Computed values

r²SCAN+rVV10 gives the band of the O-H stretch of hydrogen-bonded OH bonded to Si (one mode per cell) at the reacting site after the step O-H* + HfCp(NMe2)3 → O-Hf(NMe2)3* + CpH on (101)-oriented alpha-cristobalite SiO<sub>2</sub> with 4.9 Q3 Si-OH surface sites per nm² (1.6 nm² per periodic cell) (remark: such values missed their lab check in r2SCAN+rVV10; the product may have lower forms) a harmonic wavenumber of 2592 cm-1 and a harmonic wavenumber with D in place of H of 1907 cm-1.
r²SCAN+rVV10 gives the etch step (*N)2(*NH)SiF + HF(g) → (*N)2SiF2···*NH2 (HF adding across the Si-N back bond (to *NH)) on amorphous Si<sub>3</sub>N<sub>4</sub> with 4.3 × 10¹⁴ F/cm² and 4.3 × 10¹⁴ NH/cm² (reactive Si (initial bond lengths to F, N, N, N of 1.59, 1.69, 1.80, 1.84 Å), 1.16 nm² supercell) (remark: one patch of a glass that a learned potential made; one site of one small amorphous model; the surface is metastable, as it has a lower form) a zero-point correction to the activation barrier (from the adsorbed state) of -0.06 eV, a zero-point correction to the transition-state energy (relative to the separated reactants) of 0.01 eV and a zero-point correction to the adsorption energy before reaction of 0.07 eV.
r²SCAN-D4//ωB97X-D3(BJ) gives the gas-phase ion-pair formation e⁻ + La(NH2)(OEt)2 → La(NH2)(OEt)⁺ + OEt⁻ + e⁻ (remark: not checked against measurements) a thermochemical threshold energy at 0 K of 7.65 eV.
HISS predicts that a near-interface Si vacancy in Al<sub>2</sub>O<sub>3</sub>/Si(001) (interface 1: upper (001) face of Si next to Al<sub>2</sub>O<sub>3</sub>, distance into Si: 4.6 Å, site coordination: 4 Si) (remark: one site in one model; a nearby site is lower; a lower state of another sort isn't counted; includes a wider rearrangement of the stack; not converged with the cell's size; the same calculation in HSE06 missed its lab check) has a transition level above valence band of Si (+1/0) of 0.12 eV.
r²SCAN+rVV10 gives Bi_5/m-HfO<sub>2</sub>(-111) with 2.3 terminal OH/nm² and 2.3 bridging OH/nm² (most stable isomer lying flat on the surface) (remark: the flat form isn't level) a shortest Bi-Bi distance within the cluster of 2.82 Å, a shortest distance to a surface O atom of 2.39 Å, a net Bader charge on the cluster of 0.28 e, a net Hirshfeld spin moment on the cluster of 0.9 μB and an adhesion energy against the free cluster frozen in this shape (positive if bound) of 2.17 eV.
rev-vdW-DF2 predicts that an adatom of Zr on free-standing monolayer h-BN (remark: the electrons may not be bound; such values missed their lab check) has a transition level above valence band (0/-1) of 4.20 eV and a transition level relative to the vacuum level (0/-1) of -1.77 eV.
LAK on r²SCAN geometries predicts that an O atom (bonded to 2 Ga and 1 Zn at 1.83 to 2.00 Å) in a-InGaZnO (In:Ga:Zn = 1:3:2) (pristine, quenched model 8) (remark: such values missed their lab check; a learned potential made the glass) has a quadrupole coupling C_Q of ¹⁷O of -4.03 MHz.
rev-vdW-DF2 predicts that an ordered monolayer of the alcohol C18H38O (R-OH → RO* + H*, R = octadecyl, H* on a surface anion) on uncovered β-Ga<sub>2</sub>O<sub>3</sub> (010) surface (packing density 1.46 molecules/nm², 1 per supercell) (remark: this kind of calculation missed its lab check; such changes were mostly too negative; includes a rearrangement of the surface) has a change in work function on coating (the step in the vacuum level, with no band bending) of -0.15 eV.
harmonic transition-state theory on rev-vdW-DF2 predicts that the reaction cyclo[CH2CH2CHCHCH2CHCHCH]* → cyclo[CCH2CH2CHCHCHCH2CH]* + H* on Ir(100) (remark: this method missed its lab check on barriers) has a log10 of the forward rate constant in s⁻¹ (200 °C) of 8.9, a log10 of the forward rate constant in s⁻¹ (300 °C) of 9.7, a log10 of the forward rate constant in s⁻¹ (400 °C) of 10.2 and a log10 of the backward rate constant in s⁻¹ (300 °C, per site at unit coverages) of 7.1.
ωB97X-D3(BJ) predicts that the homogeneous gas reaction in which IrF<sub>6</sub> and Ga(CH<sub>3</sub>)<sub>3</sub> swap ligands to yield Ir(CH<sub>3</sub>)F<sub>5</sub> and Ga(CH<sub>3</sub>)<sub>2</sub>F has a reaction entropy at 298 K and 1 bar of 36.9 J/(mol K) and a zero-point contribution to the reaction enthalpy of 1.1 kJ/mol.
HSE06 predicts that substitutional nitrogen on the oxygen site next to substitutional calcium on the yttrium site (N<sub>O</sub>–Ca<sub>Y</sub>) in cubic Y<sub>2</sub>O<sub>3</sub> (charge +1, spin 1/2, on the Y site with 6 O at a mean 2.28 Å, about C1 symmetry, nucleus: Ca with 5 O at 2.27 to 2.33 Å and 1 N at 2.36 Å, part of the defect, 2.36 Å from the atom with the most spin) has a quadrupole coupling eQVzz/h of ⁴³Ca of -2.38 MHz, a field-gradient asymmetry η of 0.62, a net spin on the atom (in its Voronoi cell) of 0.016 electrons, a net s spin on the atom (in its PAW sphere) of -0.001 electrons, a net p spin on the atom (in its PAW sphere) of 0.002 electrons and a net d spin on the atom (in its PAW sphere) of 0.009 electrons.
harmonic transition-state theory on r²SCAN+rVV10//rev-vdW-DF2 predicts that Ni(CO)<sub>4</sub>* → Ni(CO)<sub>3</sub>* + CO* on Si-terminated NiSi<sub>2</sub>(111) with 5.2 CO nm⁻² preadsorbed (slab cell with a surface area of 1.15 nm²) (remark: the same calculation in rev-vdW-DF2 missed its lab check on clean surfaces' barriers; the surface itself rearranges; any barrier to entering the layer is left out; may be too fast, as any rise to the separated fragments isn't counted) has a log10 of the reaction probability per collision from the gas (300 °C, if the layer doesn't block it) of -4.5.